TiB2 in No. 191, F interstitial migration, at the highest saddle for diffusion in three dimensions, F next to 2 B
functional: DFT (r2SCAN)
minimum F-B distance: 1.44 Å
shortest distance from F to any B site of the undistorted host lattice: 0.97 Å
F jump distance: 2.55 Å